First-principles data

Calculations on Bi2Te3 (P-3m1, trigonal) with r2SCAN+rVV10 yield a magnetization M of 0.00 μB per atom.
With DFT-PBEsol, we obtain for Al (P4_132, cubic) a magnetization M of 0.00 μB per atom.
Calculations on Sc5Te4Se4 (P-1, triclinic) with DFT-r2SCAN yield a magnetization M of 0.00 μB per atom.
Calculations on Mn9Cu2Al5 (P4/mmm, tetragonal) with DFT-r2SCAN (remark: the magnetic order is undecided) yield a magnetization M of 0.00 μB per atom.
Calculations on TmYBi2 (P-3m1) with DFT-r2SCAN (remark: 4f moments left out) yield a magnetization M of 0.00 μB per atom.
With DFT-r2SCAN, we obtain for Co6GaAlB6 (Cmcm, orthorhombic) (remark: the magnetic order is undecided) a magnetization M of 0.00 μB per atom.
Calculations on Ta7N9 (C2/m, monoclinic) with DFT-r2SCAN yield a magnetization M of 0.00 μB per atom.
With DFT-r2SCAN, we obtain for Gd2MoO6 (C2/c) (remark: the magnetic order is undecided) a magnetization M of 0.00 μB per atom.
Calculations on Y2MgSiO6 (P2_1/c, monoclinic) with DFT-r2SCAN yield a magnetization M of 0.00 μB per atom.
Calculations on Os3Ge3As4 (Im-3m, cubic) with r2SCAN+rVV10 yield a magnetization M of 0.00 μB per atom.
With DFT-PBEsol, we obtain for KLu2Sc3Ir4Au2 (P4/mmm, tetragonal) a magnetization M of 0.00 μB per atom.
With DFT-r2SCAN, we obtain for Ti3WC4 (Pm-3m, cubic) a magnetization M of 0.00 μB per atom.
Calculations on K3Fe2Co10As36 (P-3, trigonal) with DFT-r2SCAN yield a magnetization M of 0.00 μB per atom.
Calculations on Li2Ca6YMg2Co4MnSi8O32 (P1, triclinic) with DFT-r2SCAN (remark: the magnetic order is undecided) yield a magnetization M of 0.14 μB per atom.
Calculations on W3CoGa2C (Fd-3m, cubic) with DFT-PBEsol yield a magnetization M of 0.00 μB per atom.
With DFT-r2SCAN, we obtain for Na3AgGeNb2TeO12 (C2) a magnetization M of 0.00 μB per atom.